First-principles data

r2SCAN gives the (1 1 0) face of VMn5Ga4 (space group P4/mmm) (6.0 Å thick film) (remark: doubtful) a calculated E_gap of 0.00 eV.